Computed values

We ran r2SCAN+U on the (110) surface of Mg<sub>2</sub>VO<sub>4</sub> (I4<sub>1</sub>/amd, tetragonal) and found that its E<sub>ads</sub>(H<sub>2</sub>O) on a metal or metalloid ion is -0.95 eV, its E<sub>ads</sub>(CO) on a metal or metalloid ion is -0.33 eV and its ΔΔE_ads(CO − H<sub>2</sub>O) at a metal/metalloid ion site is 0.62 eV.
When the (001) surface of MgZr8 (I4/mmm) is calculated with r²SCAN, the surface energy γ is 1.50 J m⁻².
When U2Co21B6 (Fm-3m) is calculated with r²SCAN, the magnetic moment per atom is 0.81 Bohr magnetons per atom.
When HgIn<sub>4</sub>Te<sub>3</sub> (P2/c, monoclinic) is calculated with r2SCAN+rVV10, the elongation of the Wulff shape is 1.07, the flatness of the crystal's equilibrium form is 1.05, the Wulff-averaged surface energy is 0.38 J m⁻², the formation energy E<sub>f</sub> of 5 nm NPs is -0.200 eV atom⁻¹ and the equilibrium morphology sphericity is 0.89.
We ran r²SCAN on the (110) surface of Zr<sub>3</sub>GeO<sub>8</sub> (I-42m, tetragonal) and found that its surface energy γ is 1.59 J m⁻².
We ran r2SCAN+rVV10 on VCl<sub>3</sub>·6H<sub>2</sub>O (R-3c, rhombohedral) and found that its shear modulus of elasticity is 6 GPa and its elastic modulus is 18 GPa.
When HfCuSiAs (P4/nmm, tetragonal) is calculated with r²SCAN, the shear modulus of elasticity is 81 GPa and the elastic modulus is 203 GPa.
When VW7Se16 (P-6m2) is calculated with HSE06, the theoretical bandgap energy is 0.00 eV.